With r2SCAN+rVV10, we obtain for Pb2SeS in R-3m a volume of 27.6 Å3/atom.